| Formula | Space group | System | Theory | Remark | Result |
|---|---|---|---|---|---|
| CoPd2Ni | R3m | - | GGA-PBEsol | - | density of states within about 0.4 eV of the Fermi energy 1.244 states/eV per atom; DOS spin polarization near EF -52.83 %; maximum atom-resolved spin moment 1.872 μ_B |
| Ba6NO3F2 | C2/m | (010) surface, 17.6 Å film | HSE | doubtful: it includes the strain energy of another functional's geometry | surface energy γ 0.3 J/m² |
| AuAg2In (10-10) | P-3m1 | d_slab = 13.1 Å | HSE | doubtful | density of states within about 0.2 eV of the Fermi energy 0.246 states/eV per atom |
| CrPtPdNi | F222 | Co dopant on a Cr site (CoCr), 1 in every 8 substituted | GGA-PBEsol | - | density of states within about 0.4 eV of the Fermi energy 1.180 states/eV per atom; cell spin magnetic moment 0.030 μ_B; maximum atom-resolved spin moment 2.359 μ_B |
| Zr2O | P312 | neutral O-site vacancy (VO) (site 1 of 5), cell size N_atoms = 36 | vdW-DF3-opt1 | - | density of states within about 0.4 eV of the Fermi energy 0.473 states/eV per atom |
| MgAgZn2 | I4/mmm | Au substituting for Zn, 1 in 16 | r²SCAN | - | average distance from the impurity site to the 12 nearest atoms 2.847 Å; per-atom volume change ΔV/V0 0.522 % |
| CoNiZnGe | F-43m | neutral Ge-on-Ni antisite (GeNi), 32-atom cell, chemical potentials of the pure elements | PET-OMat-S (machine-learned potential) | - | formation energy E_f 2.4 eV |
| platinum ditelluride (PtTe2) | P-3m1 | Fe dopant on a Pt site (FePt), 1 in every 9 substituted | PET-OMat-S (machine-learned potential) | - | substitutional energy 1.0 eV |
| ZrWN2 | P-6 | - | DFT-LDA | - | density of states within about 0.4 eV of the Fermi energy 0.175 states/eV per atom |
| Fe5Sn (100) | C2/m | d_slab = 14.3 Å | HSE | - | electron work function 3.7 eV |
| Zr3Se2Te4 | P-3m1 | neutral Zr-site vacancy (VZr) (next to 6 Te), 36-atom cell, chemical potentials of the pure elements | DFT-LDA | doubtful: it includes the strain energy of another functional's geometry | formation energy E_f 5.1 eV |
| ordered Cd0.5Zn0.5Te | Pmc2_1 | - | PBEsol+D3(BJ) | doubtful: it includes the strain energy of another functional's geometry | formation enthalpy -0.3 eV per atom |
| BaRhPdSb2 | - | (100) film, about 9 Å thick (on the ordered crystal's own axes), with Ni for the outermost Rh | r²SCAN | doubtful | density of states within about 0.2 eV of the Fermi energy 0.549 states/eV per atom |
| Mn2ZrGe2 (100) | I4/mmm | d_slab = 3.8 Å | r²SCAN | - | mean NN distance 2.551 Å; film thickness (nucleus to nucleus) 2.876 Å; shortest interatomic distance 2.493 Å |
| Hf3Pt2NiAl3 | P31m | - | AM05 | - | density of states within about 0.4 eV of the Fermi energy 0.385 states/eV per atom |
| Ga6N2PAs3 | P1 | neutral O in an interstitial position (O_i), cell size N_atoms = 24 | GGA-PBEsol | - | density of states within about 0.4 eV of the Fermi energy 0.080 states/eV per atom |
| ScPdSi | P-6m2 | - | PET-MAD-S 1.6 (machine-learned potential) | - | lowest q = 0 optical phonon frequency ν_opt (minus sign if imaginary) 109.3 cm^-1 |
| titanium disulphide (TiS2) | C2/m | atomically thin sheet, 1 ML | HSE06+D3(BJ) | - | theoretical Eg^dir 1.177 eV |
| pyrite-type ruthenia | - | Ga dopant on a Ru site (GaRu), 1 in every 8 substituted | r²SCAN | - | lattice parameter a 4.836 Å; average distance from the impurity site to the 6 nearest atoms 2.009 Å; per-atom volume change ΔV/V0 -0.121 % |
| BaSr2Sc2O6 | I4/mmm | neutral Sc-on-Sr antisite, 33-atom cell | r2SCAN+D3(BJ)-ATM | doubtful: the moment doesn't fit the electron count, so bands are partly filled on this k-mesh | cell spin magnetic moment 0.500 μ_B; maximum atom-resolved spin moment 0.036 μ_B |
| Zn3S2Te | P6_3mc | - | HSE03+SOC | - | electron effective mass m* 0.17 m_e |
| ordered CaSe0.5Te0.5 | P4/mmm | As dopant on a Se site (AsSe), 25% As doping | MS-PBEl | - | theoretical widest band gap in the vicinity of the Fermi level 1.306 eV; theoretical HOMO-LUMO gap 0.000 eV |
| Ta4Pt2CoNiCu4Al4 | I-42m | - | GGA-PBEsol | - | density of states within about 0.4 eV of the Fermi energy 0.426 states/eV per atom; enthalpy of mixing ΔH_mix from the P-4m2 end members Ta2PtNiCu2Al2 and Ta2PtCoCu2Al2 -0.314 meV/atom |
| Heusler ScPd2In | Fm-3m | Ni substituting for Pd, 1 in 16 | PET-OMat-S (machine-learned potential) | - | substitutional energy 0.9 eV |
| YRuPdSi2 | I-4m2 | Pb substituting for Si, 1 in 10 | PET-MAD-S 1.6 (machine-learned potential) | - | substitutional energy 2.5 eV |
| Co2Al5 | P63/mmc | Ir substituting for Co (12-fold site), 1 in 8 | GGA-PBEsol | - | density of states within about 0.4 eV of the Fermi energy 0.273 states/eV per atom |
| Ti4InN | P21/m | Cd substituting for In, 1 in 4 | BEEF-vdW | doubtful: it includes the strain energy of another functional's geometry | substitutional energy 0.5 eV |
| Cd3Hg2ZnS6 | P3m1 | I dopant on a S site (IS) (next to 4 Cd), 1 in every 18 substituted | HSE | - | theoretical widest band gap in the vicinity of the Fermi level 0.984 eV; theoretical HOMO-LUMO gap 0.000 eV |
| hexagonal gadolinium sesquioxide (11-20) | - | d_slab = 3.7 Å | EV93 | - | ionization energy 3.8 eV |
| La2AsSe | Pmmn | Sb dopant on an As site (SbAs), 1 in every 8 substituted | r2SCAN+D3(BJ) | doubtful: it includes the strain energy of another functional's geometry | substitutional energy 1.0 eV |
| PbSn2Te3 | Immm | - | r²SCAN | - | theoretical widest band gap in the vicinity of the Fermi level 0.371 eV; theoretical HOMO-LUMO gap 0.371 eV |
| copper(I) tetrathiophosphate (Cu3PS4) | P-43m | neutral S self-interstitial (S_i), cell size N_atoms = 32 | HSE | doubtful: the run may have ended in a false, metastable or unconverged electronic or spin state | density of states within about 0.4 eV of the Fermi energy 0.246 states/eV per atom |